Formula & Symmetry & Functional & Result \\
\hline
SrNi$_2$BiSb & P2$_1$/m, monoclinic & r²SCAN & real relative permittivity (n² − k²) at 633 nm -2.6; imaginary relative permittivity (2nk) at 633 nm 8.3 \\
MgRh$_2$ & P6$_3$/mmc, hexagonal & r²SCAN & elastic tensor component C$_{11}$ 284 GPa; elastic tensor component C$_{12}$ 129 GPa; elastic tensor component C$_{13}$ 103 GPa; elastic tensor component C$_{33}$ 286 GPa; elastic tensor component C$_{44}$ 33.0 GPa \\
Zr$_4$Ir$_3$ & R-3m, rhombohedral & r²SCAN & lightness (L*) 75; redness (a*) 2; b* value 9; chroma (C*$_{ab}$) 9 \\
Ba2Gd2O5 & P4mm & r²SCAN & net magnetization 0.00 μ_B/atom \\